DFT results

monoclinic KBiZrTiO6 (No. 8) by DFT (PBE) -> mean distance from the K site to its 4 nearest neighbours 2.827 Å
CoFe (Cmmm) by DFT (PBE) -> density of states within about 0.2 eV of the Fermi level 1.085 states/eV per atom, spin polarisation near the Fermi level -54.32 %, largest spin moment on one atom 2.521 μB; vs lab value: Fe0.5Co0.5 (B2, Pm-3m): ordered moment 3 μB (for Fe, ordered alloy, approximate value, polarised neutron diffraction)
monoclinic NbW6 (No. 12), (001) biaxial strain, ε = +2% by PET-OMAD-S (machine-learned potential) -> volume 16.3 Å³/atom
MgTiO3 (Pm-3m) by SCAN -> shear modulus (Hill average) 99.89 GPa, Young's modulus (Hill average) 257.7 GPa, elastic constant C11 386.0 GPa, elastic constant C12 113.8 GPa, elastic constant C44 81.07 GPa
VCr3B3C (Amm2), -0.8% biaxial strain in the (001) plane by PW91 -> density of states within about 0.2 eV of the Fermi level 0.649 states/eV per atom
rhombohedral AgHP2O6 (No. 155) by MACE-MPA-0 (machine-learned potential) (remark: without LO-TO splitting) -> highest zone-center phonon frequency 1187 cm-1
bcc Fe (No. 229) by DFT (PBE) -> elastic constant C12 144.5 GPa, elastic constant C44 97.10 GPa, largest spin moment on one atom 2.194 μB, Poisson's ratio (Hill average) 0.308, longitudinal speed of sound in a polycrystal 6.032 km/s, transverse speed of sound in a polycrystal 3.175 km/s; vs lab value: C12 136 GPa (bcc, single crystal, 298 K), C44 116.4 GPa (α, single crystal), ordered moment 2.18 μB (for Fe, net of 3d and 4s parts, neutron diffraction), Poisson's ratio 0.29 (Armco iron), longitudinal speed of sound 5950 m/s (298 K, electrolytic iron), transverse speed of sound 3240 m/s, or 3.24 km/s (293 K)
Si2GeO6 (C222), +2% biaxial strain in the (100) plane by HSE06@PBE -> calculated smallest direct gap 6.367 eV
hexagonal Au2AgAl (No. 187), under 0.5 GPa pressure by DFT (PBE) -> density of states within about 0.4 eV of the Fermi level 0.327 states/eV per atom
2H-TaS2, under 3 GPa pressure by PBE+SOC -> density of states within about 0.2 eV of the Fermi level 0.726 states/eV per atom
SrPbTi2O6 (Pmm2), +2.4% biaxial strain in the (100) plane by MACE-MPA-0 (machine-learned potential) -> energy relative to the unstrained cell 5.896 meV/atom, mean in-plane stress, positive in tension 2.771 GPa
orthorhombic GeNbCSn (No. 25) by DFT (PBEsol) -> formation energy 0.53 eV/atom
ScSbSeTe2, 2D form by revTPSS (remark: doubtful) -> electron affinity 4.92 eV
TaGe (F-43m) by DFT (PBEsol) -> density 8.683 g/cm³, mean distance to the nearest neighbour 2.507 Å, lattice constant a 5.789 Å, mean distance from the Ta site to its 4 nearest neighbours 2.507 Å
AlInO3 (R3c), +0.8% biaxial strain in the (0001) plane by PET-OMAD-S (machine-learned potential) -> volume 10.3 Å³/atom
WMoO6 (P21/m), -2% biaxial strain in the (001) plane by rVV10 -> longest distance from Mo to its first shell of neighbours 2.059 Å, strain normal to the (001) plane 3.347 %